gas-phase protolysis W((CH3)3CN)2(N(CH3)2)2 + N2H4 → W((CH3)3CN)2(N(CH3)2)(NH2NH) + HN(CH3)2 by transition-state theory with Eckart tunneling on r²SCAN-D4//ωB97X-D3(BJ) (remark: the same calculation in ωB97M-V missed its lab check on rates) => log10 k at 100 °C (high-pressure limit, k in cm³ molecule⁻¹ s⁻¹) -19.8, log10 k at 200 °C (high-pressure limit, k in cm³ molecule⁻¹ s⁻¹) -19.0, log10 k at 300 °C (high-pressure limit, k in cm³ molecule⁻¹ s⁻¹) -18.3, log10 k at 400 °C (high-pressure limit, k in cm³ molecule⁻¹ s⁻¹) -17.9